With DFT (r2SCAN), we obtain for Fe2Co13 (#2) a cell volume per atom of 10.9 Å3/atom.
Calculations on cesium metaborate (CsBO2) (#167) with DFT (r2SCAN) yield a theoretical density of 3.86 g/cm^3, a ΔE vs. competing phases of -54 meV atom⁻¹ and a crystal binding energy relative to isolated atoms of 5.57 eV atom⁻¹. As measured, CsBO2 (cubic) has a density of 3.7 g/cm³ (approximate).